According to DFT (r2SCAN), ScZrBi (No. 129) has an ωp (E ∥ a) of 3.8 eV and a ħω_p,c of 1.8 eV.